First-principles data

gas-phase dissociative ionization e⁻ + Se(SiMe3)Cl → Se(SiMe3) + Cl⁺ + 2 e⁻ / PBE0-D3(BJ)//ωB97X-D3(BJ) (remark: not checked against measurements) / reaction threshold energy from thermochemistry at 0 K: 15.64 eV
the gas-phase dissociative ionization e⁻ + TeMeCl → TeCl + CH3⁺ + 2 e⁻ / B2GP-PLYP-D3(BJ)//ωB97X-D3(BJ) (remark: not checked against measurements) / reaction threshold energy from thermochemistry at 0 K: 11.94 eV
gas-phase dissociative ionization e⁻ + Al(iPr)2 → Al(iPr)⁺ + iPr + 2 e⁻ / r²SCAN-D4//ωB97X-D3(BJ) (remark: not checked against measurements) / reaction threshold energy from thermochemistry at 0 K: 8.52 eV
gas-phase dissociative electron attachment e⁻ + SiMe(OMe)2 → SiMe(OMe) + OCH3⁻ / r²SCAN-D4//ωB97X-D3(BJ) (remark: not checked against measurements) / reaction threshold energy from thermochemistry at 0 K: 2.00 eV
gas-phase dissociative electron attachment e⁻ + SiI(OMe)3 → SiI(OMe)2 + OCH3⁻ / PBE0-D3(BJ)//ωB97X-D3(BJ) (remark: not checked against measurements) / reaction threshold energy from thermochemistry at 0 K: 3.42 eV
the gas-phase dissociative electron attachment e⁻ + BMe2(SMe) → BMe2 + SMe⁻ / PBE0-D3(BJ)//ωB97X-D3(BJ) (remark: not checked against measurements) / reaction threshold energy from thermochemistry at 0 K: 2.77 eV
gas-phase dissociative ionization e⁻ + IrCp(chd) → IrCp⁺ + chd + 2 e⁻, chd: 1,3-cyclohexadiene / PBE0-D3(BJ)//ωB97X-D3(BJ) (remark: not checked against measurements) / reaction threshold energy from thermochemistry at 0 K: 11.35 eV
the gas-phase dissociative ionization e⁻ + ZnMe(NHMe) → ZnMe + NHMe⁺ (rearranged) + 2 e⁻ / B2GP-PLYP-D3(BJ)//ωB97X-D3(BJ) (remark: not checked against measurements) / reaction threshold energy from thermochemistry at 0 K: 9.20 eV
ScH2⁺ + NH2⁻ channel in the electron-impact ion-pair dissociation of gas-phase ScH2(NH2) / B2GP-PLYP-D3(BJ)//ωB97X-D3(BJ) (remark: not checked against measurements; a ground state's spin is unsure) / reaction threshold energy from thermochemistry at 0 K: 10.51 eV
the gas-phase dissociative ionization e⁻ + GeCl2 → GeCl + Cl⁺ + 2 e⁻ / CCSD(T)//ωB97X-D3(BJ) (remark: not checked against measurements) / reaction threshold energy from thermochemistry at 0 K: 16.92 eV
gas-phase dissociative ionization e⁻ + tBuF → tBu⁺ + F + 2 e⁻, parent molecule: tert-butyl fluoride / ωB97M-V//ωB97X-D3(BJ) / reaction threshold energy from thermochemistry at 0 K: 11.59 eV
gas-phase dissociative ionization e⁻ + SiH3(CH2Ph) → SiH2(CH2Ph) + H⁺ + 2 e⁻ / r²SCAN-D4//ωB97X-D3(BJ) (remark: not checked against measurements) / reaction threshold energy from thermochemistry at 0 K: 17.32 eV
SH⁺ + Sn + 2e⁻ fragmentation channel of gas-phase Sn(SH) under electron ionization / PBE0-D3(BJ)//ωB97X-D3(BJ) (remark: not checked against measurements; an atom's spin-orbit lowering may be too small) / reaction threshold energy from thermochemistry at 0 K: 13.37 eV
electron-impact ion-pair formation from gas-phase HCOOH giving HOCO⁺ and H⁻, parent molecule: formic acid / ωB97M-V//ωB97X-D3(BJ) (remark: not checked against measurements) / reaction threshold energy from thermochemistry at 0 K: 11.44 eV
gas-phase dissociative ionization e⁻ + BH2(NMe2) → BH(NMe2) + H⁺ + 2 e⁻ / PBE0-D3(BJ)//ωB97X-D3(BJ) (remark: not checked against measurements) / reaction threshold energy from thermochemistry at 0 K: 17.98 eV
gas-phase ion-pair formation e⁻ + Si(NH2)(OMe)2 → Si(OMe)2⁺ + NH2⁻ + e⁻ / r²SCAN-D4//ωB97X-D3(BJ) (remark: not checked against measurements) / reaction threshold energy from thermochemistry at 0 K: 10.31 eV
gas-phase dissociative ionization e⁻ + BH3(NMe3) → BH2(NMe3)⁺ + H + 2 e⁻ / CCSD(T)//ωB97X-D3(BJ) (remark: not checked against measurements) / reaction threshold energy from thermochemistry at 0 K: 9.47 eV
gas-phase dissociative electron attachment e⁻ + GaMe2Ph → GaMe2 + Ph⁻ / r²SCAN-D4//ωB97X-D3(BJ) (remark: not checked against measurements) / reaction threshold energy from thermochemistry at 0 K: 2.61 eV
gas-phase dissociative electron attachment e⁻ + tBuBr → CH3CBrCH3 + CH3⁻, parent molecule: tert-butyl bromide / r²SCAN-D4//ωB97X-D3(BJ) (remark: not checked against measurements) / reaction threshold energy from thermochemistry at 0 K: 3.43 eV
gas-phase electron-impact dissociative ionization e + Rh(O)H → RhH⁺ + O + 2e / PBE0-D3(BJ)//ωB97X-D3(BJ) (remark: not checked against measurements) / reaction threshold energy from thermochemistry at 0 K: 12.15 eV
gas-phase ion-pair formation e⁻ + RhCp(OH2) → Rh(OH2)⁺ + Cp⁻ + e⁻ / PBE0-D3(BJ)//ωB97X-D3(BJ) (remark: not checked against measurements; a structure keeps a stray imaginary mode) / reaction threshold energy from thermochemistry at 0 K: 7.89 eV
neutral loss of C2H4 on electron ionization of gaseous AgCl(C2H4) (products: AgCl⁺ + C2H4 + 2 e⁻) / r²SCAN-D4//ωB97X-D3(BJ) (remark: not checked against measurements) / reaction threshold energy from thermochemistry at 0 K: 11.30 eV
gas-phase dissociative ionization e⁻ + BCl2(Me-amd) → BCl(Me-amd) + Cl⁺ + 2 e⁻, Me-amd: N,N'-dimethylacetamidinato / PBE0-D3(BJ)//ωB97X-D3(BJ) (remark: not checked against measurements) / reaction threshold energy from thermochemistry at 0 K: 17.36 eV
the gas-phase ion-pair formation e⁻ + BFCl2 → BFCl⁺ + Cl⁻ + e⁻ / r²SCAN-D4//ωB97X-D3(BJ) (remark: not checked against measurements) / reaction threshold energy from thermochemistry at 0 K: 9.49 eV